Simulation summary

Formula, Space group, Theory, Remark, Result
FeRhO₃, Pna2₁, r2SCAN+U, -, ρ_calc 6.86 g/cm3; formation energy ΔE_cp relative to the most competing phases 33 meV atom⁻¹
Cs₂KCr₃H₁₂, Pmna, HSE06, -, computed band-gap energy 3.20 eV
FeO₃, I222, r2SCAN+U, -, maximum local moment m_max 3.82 μ_B; magnetization 0.00 T; energy of the lowest non-ferromagnetic order relative to the ferromagnetic state -302 meV per magnetic atom
CsNa₂YBi₂, Pmmn, r²SCAN, -, ρ_calc 4.95 g/cm3; formation energy ΔE_cp relative to the most competing phases 51 meV atom⁻¹; cohesive energy 2.62 eV/atom
RbB₄CN₃, Amm2, r2SCAN+rVV10, -, ΔH_f -1.02 eV/atom
CuMnGaO₃, P3m1, r2SCAN+U, -, ΔH_f -1.66 eV/atom
NiZrSnO6, P-1, r2SCAN+U+rVV10, -, volume 11.8 Å³ per atom
Cu3InAlBi3, P1, r2SCAN+rVV10, -, volume 22.5 Å³ per atom
CaNiScO₄, P2₁/c, r2SCAN+U, the magnetic order is undecided, maximum local moment m_max 1.03 μ_B; magnetization 0.15 T; energy of the lowest non-ferromagnetic order relative to the ferromagnetic state 0.0 meV per magnetic atom
MnRu2O6, P42/mnm, r²SCAN, -, ρ_calc 6.43 g/cm3; formation energy ΔE_cp relative to the most competing phases 8 meV atom⁻¹; cohesive energy 5.11 eV/atom
Mg2CrAu, P21/m, r²SCAN, -, maximum local moment m_max 3.12 μ_B; magnetization 0.00 T; magnitude of the spin polarization at the Fermi level 0.00 %
InRuO4, P21/c, r²SCAN, -, maximum local moment m_max 1.43 μ_B; magnetization 0.00 T; energy of the lowest non-ferromagnetic order relative to the ferromagnetic state -129 meV per magnetic atom